| formula | system | method | ΔE_f [eV per atom] |
|---|---|---|---|
| BiSbTe3 | sheet | GGA-PBE | -0.17 |